According to r2SCAN, V_O with NH added, near the amorphous Al2O3/amorphous SiO2 interface (1.2 Å into the amorphous Al2O3 from interface 1) (remark: one site in one model; a nearby site is lower; a lower state of another sort isn't counted; includes a wider rearrangement of the stack; a lower structure may be missing; not checked against measurements) has a passivation reaction energy, atom exchange with N2 and H2 molecules, negative for an exothermic reaction, with the Fermi level at mid-gap of amorphous Al2O3 of -2.24 eV and a passivation energy by reaction with NH3 and release of H2, negative if exothermic, Fermi level at midgap of amorphous Al2O3 of -1.25 eV.
At the r2SCAN level, a Si dangling bond (backed by two O and one Si) with added NH2 near the interface of SiO2 on Si0.75Ge0.25(110) strained to Si (1.4 Å into the amorphous SiO2 from interface 1) (remark: one site in one model; the site was built around H, so may be tight; a lower structure may be missing; not checked against measurements) shows a passivation energy relative to molecular N2 and H2, EF at Si0.75Ge0.25 mid-gap, negative when exothermic of -2.91 eV and a NH3-based passivation reaction energy with 1/2 H2 by-product (negative if exothermic), Fermi energy at mid-gap of Si0.75Ge0.25 of -1.92 eV.
At the HISS level, a V_O–NH complex near the m-HfO2(001)/a-SiO2 interface (0.7 Å into the monoclinic HfO2 from interface 1) (remark: one site in one model; not checked against measurements) shows a passivation reaction energy (negative if exothermic) exchanging atoms with N2 molecules and H2 molecules (Fermi level at mid-gap of monoclinic HfO2) of 0.27 eV and a passivation reaction energy (negative if exothermic) from NH3, releasing H2 (Fermi level at mid-gap of monoclinic HfO2) of 1.49 eV.
According to r2SCAN, a three-N-backbonded Ga dangling bond plus NH2 near the interface between SiO2 and the polar faces of GaN (0.7 Å into the GaN from interface 1, the Ga face, (0001), of GaN against SiO2) (remark: one site in one model; the site was built around H, so may be tight; a lower structure may be missing; the passivant also bonds to other atoms; its depth differs with its charge; not checked against measurements) has a passivation energy relative to molecular N2 and H2, EF at GaN mid-gap, negative when exothermic of -1.49 eV and a NH3-based passivation reaction energy with 1/2 H2 by-product (negative if exothermic), Fermi energy at mid-gap of GaN of -0.50 eV.